First-principles data

| compound | symmetry | case | theory | result | measured |
|---|---|---|---|---|---|
| NeCs2PdI6 | Fm-3m, cubic | - | r2SCAN+rVV10 | ΔH_f -0.83 eV atom⁻¹ | - |
| ScGaAl2 | P4/mmm, tetragonal | - | DFT-r2SCAN | net magnetic moment μ 0.00 μB per atom | - |
| NaScIn2Cl6 | Fm-3m, cubic | - | r2SCAN+rVV10 | effective mass of electrons 2.90 m₀ | - |
| Ce2N2S | P-3m1 | temperature: 300 | Boltzmann equation in PET-OMat, on a structure that the potential relaxed and DFT didn't | proportion of lattice thermal conductivity due to interband phonon tunnelling at 300 K (Boltzmann transport, machine-learned interatomic potential) 1 %; four-phonon scattering fraction for heat-carrying phonons at 300 K (BTE, MLIP) 4 %; thermal-conductivity-weighted median phonon mean free path at 300 K from the BTE with a machine-learning interatomic potential 66.9 nm | - |
| GeBrF | P21/c, monoclinic | - | DFT-HSE06 | calculated bandgap 4.19 eV | - |
| ThZrSn | I4/mmm, tetragonal | - | PET-OMat, harmonic (on a structure that the potential relaxed and DFT didn't) | minimum optical mode frequency at Γ from a machine-learning force field (MLFF, imaginary modes negative) 58 cm^-1; highest Γ-point phonon frequency without LO-TO splitting (machine-learning potential) 188 cm^-1; lowest cell-doubling zone-boundary phonon frequency (MLIP, imaginary modes shown as negative) 29 cm^-1; most negative phonon frequency (MLIP, 0 if no imaginary modes) 0 cm^-1; highest phonon frequency from a machine-learned interatomic potential 188 cm^-1; MLIP-predicted mean phonon wavenumber 109 cm^-1 | - |
| La2IrAs | R-3m | - | r2SCAN+rVV10 | crystallographic density D_x 8.26 g/cc; energy relative to competing phases 155 meV/atom; cohesive energy (E_coh) 5.91 eV atom⁻¹; N(E_F) 0.01 per eV per atom | - |
| LuPt | Pm-3m, cubic | wavelength: 633, thickness: 10 | PBEsol, from the optical spectrum | plasma frequency of the conduction electrons 7.48 eV | - |
| sodalite-type Li4Ga3Si3O12Cl | - | - | r2SCAN+rVV10 | lowest zone-centre optical mode frequency 97 cm^-1; wavenumber of the highest vibrational mode at the Brillouin zone center with TO–LO splitting 1020 cm^-1 | - |
| K2CdSnS4 | Pc | - | DFT-r2SCAN | calculated bandgap 2.47 eV | K2CdSnS4 (monoclinic): band gap = 2.2 eV |
| NbVS4Br4 | C2 | - | r2SCAN+rVV10 | crystallographic density D_x 4.17 g/cc; energy relative to competing phases 27 meV/atom; cohesive energy (E_coh) 3.89 eV atom⁻¹ | - |
| KCoO2 | P63/mmc | - | r2SCAN+rVV10 | K quadrupolar asymmetry parameter η_Q 0.00; ³⁹K quadrupolar coupling constant 12.30 MHz | - |